{"formula": "Nb5V", "sg": "Cmmm", "xc": "HSE12+SOC", "remark": "doubtful: it relaxed to a cell whose proportions differ from the given one's by over 8%", "density of states within about 0.2 eV of the Fermi level [states/eV per atom]": 1.006}